First-principles data

When the (041) surface of Pd5Cu2Ge (Pbam) is calculated with r2SCAN meta-GGA, the γ_surf is 1.5 J/m^2.
When Bi10MnTe7 (C2/m) is calculated with r²SCAN+rVV10, the magnetic moment is 0.0 μ_B/atom.